| Crystal | System | Theory | Remark | Result |
|---|---|---|---|---|
| aqueous Si–N bond cleavage in Si(NH2)2(OH)-NH2 (Si3N4 cluster model) by H2O with the assistance of NH3 | 3 extra explicit H2O, [etchant] = 1 M, direct route, no adduct | r2SCAN-D4/SMD//B3LYP-D4 | this method missed its lab check; ωB97M-V's Si-N barriers are far below those from measured etch rates | Δ‡G at 25 °C (greatest increase from the reactants or any preceding local minimum) 48.5 kJ mol⁻¹; per-bond log10 TST rate (rate in s⁻¹) for 1 M etchant at T = 25 °C 4.3 |
| the aqueous cleavage of the Si-O bond of Si(OH)3-OB(OH)2 (a cluster model of borosilicate glass) by two HF | 3 further explicit waters, etchant at 1 mol/L, its parts already together, associative path | r2SCAN-D4/SMD//B3LYP-D4 | this method missed its lab check | Δ‡G at 25 °C (greatest increase from the reactants or any preceding local minimum) 46.6 kJ mol⁻¹; base-10 logarithm of the per-bond Eyring rate in s⁻¹ at 25 °C and a pre-associated etchant concentration of 1 mol L⁻¹ 4.6 |
| NH3-assisted Si-N hydrolysis step in aqueous etching of SiCN (modeled by the Si(CH3)(NH2)2-NHSiH3 cluster) | 1 M etchant, 3 more waters treated explicitly, associative channel | PBE0-D3(BJ)/SMD//B3LYP-D4 | this method missed its lab check; ωB97M-V's Si-N barriers are far below those from measured etch rates | Δ‡G at 25 °C (greatest increase from the reactants or any preceding local minimum) 71.1 kJ mol⁻¹; per-bond log10 TST rate (rate in s⁻¹) for 1 M etchant at T = 25 °C 0.3 |
| Si-O bond cleavage in SiF-O by aqueous H3PO4, at a vertex of the Si6O9 prism on the lateral edge between its two triangles, other vertices bearing H (SiO2 cluster model) | 3 extra explicit H2O, [etchant] = 1 M, associative alternative to the lowest pathway found | r2SCAN-D4/SMD//B3LYP-D4 | this method missed its lab check | Δ‡G at 25 °C (greatest increase from the reactants or any preceding local minimum) 70.3 kJ mol⁻¹ |
| the aqueous cleavage of the Si-Si bond of SiH(SiH3)2-SiH3 (a cluster model of silicon) by OH⁻ | 3 further explicit waters, etchant at 1 mol/L, associative path | ωB97M-V/SMD//B3LYP-D4 | this method missed its lab check | Δ‡G at 25 °C (greatest increase from the reactants or any preceding local minimum) 56.9 kJ mol⁻¹; per-bond log10 TST rate (rate in s⁻¹) for 1 M etchant at T = 25 °C 2.8; dilute-limit log k at 25 °C (k = second-order Eyring rate constant per bond in M⁻¹ s⁻¹) 2.8 |
| aqueous-phase oxidation of the Si-Si bond of SiH3-SiH3 (Si cluster model) by H2O2 | one-step oxidation at an etchant concentration of 1 mol/L, without further explicit waters | LC-ωPBE-D3(BJ)/SMD//B3LYP-D4 | this method missed its lab check | Δ‡G at 25 °C (greatest increase from the reactants or any preceding local minimum) 175.0 kJ mol⁻¹; per-bond log10 TST rate (rate in s⁻¹) for 1 M etchant at T = 25 °C -17.9 |
| aqueous HF etching of the Si–O bond in Si(C(CH3)3)(OH)2-OSiH3, a cluster model of a low-κ film or silane monolayer | 3 extra explicit H2O, [etchant] = 1 M, associative alternative to the lowest pathway found | ωB97M-V/SMD//B3LYP-D4 | this method missed its lab check | Δ‡G at 25 °C (greatest increase from the reactants or any preceding local minimum) 83.7 kJ mol⁻¹ |
| H3O⁺-assisted hydrolysis of Hf(OH)3–OHf(OH)3 (a cluster mimicking HfO2) at the Hf–O bond in water | hydrolysis reaction, 6 additional explicit waters, etchant concentration 1 mol/L | LC-ωPBE-D3(BJ)/SMD//B3LYP-D4 | this method missed its lab check; the metal has fewer neighbors than in many solids, so may react far more easily than its film; the metal may hold too few waters; ωB97M-V's barriers on metals are below measured ones; forms with a further bridge, which can be much lower, were left out | Δ‡G at 25 °C (greatest increase from the reactants or any preceding local minimum) 63.9 kJ mol⁻¹; per-bond log10 TST rate (rate in s⁻¹) for 1 M etchant at T = 25 °C 1.6 |